DFT results

| Formula | Space group | Case | Method | Result | observed |
|---|---|---|---|---|---|
| δ-titanium nitride | - | under biaxial strain of +2.4% in the (111) plane | DFT (PBEsol) | lattice constant a 4.251 Å; density 5.355 g/cm³; mean distance to the nearest neighbour 2.126 Å; shortest distance from Ti to its first shell of neighbours 2.126 Å; longest distance from Ti to its first shell of neighbours 2.126 Å; strain normal to the (111) plane -1.644 % | unstrained TiN (B1, Fm-3m): a = 4.25 Å; unstrained TiN (face-centred cubic, Fm-3m): density 5.43 g/cm³ |
| InAl5N6 | P31m | under biaxial strain of +1.5% in the (0001) plane | DFT (PBE) | lattice constant a 5.625 Å; lattice constant c 5.104 Å; density 3.963 g/cm³; mean distance to the nearest neighbour 1.932 Å; shortest distance from Al to its first shell of neighbours 1.893 Å; longest distance from Al to its first shell of neighbours 1.966 Å | - |